Computed values

* amorphous HfO2 with 6.7×10¹⁴ F atoms/cm², etch step *HfF4 + HF(g) → *HfF4-F + H (on 1 O), where F is shared with Hf (HF splitting its H-F bond), initial first coordination shell of one Hf: O at 1.96, 2.03, 2.03 Å and F at 2.16, 2.18, 2.25, 2.43 Å, in-plane cell area 1.19 nm²: r2SCAN+rVV10 (remark: one patch of a glass that a learned potential made; one site of one small amorphous model; the saddle covers only a later part of the step; the surface is metastable, as it has a lower form) Bader charge on the reacting Hf atom in the transition state 2.77 e, Bader charge on the reacting O atom in the transition state -1.35 e, Bader charge on the reacting F atom in the transition state -0.75 e, Bader charge on the reacting H atom in the transition state 0.67 e